Calculated properties

Within r2SCAN ΔSCF, interstitial O next to interstitial O in InGaZnO4 (P2/m) (Ga and Zn ordered in rows, charge -2, on the O site with 2 Ga at 1.89 to 1.90 Å and 2 Zn at 1.99 to 2.34 Å, atom: Zn with 6 O at 1.98 to 2.48 Å, 2.1 Å from the defect) (remark: such values missed their lab check, which had only other elements) is found to have a Zn 2p core-level shift (CLS) referenced to the ideal bulk crystal of -0.91 eV, an initial-state Zn 2p binding-energy shift with respect to the pristine crystal of -0.97 eV and a final-state contribution to the Zn 2p core-level shift relative to the perfect crystal of 0.06 eV.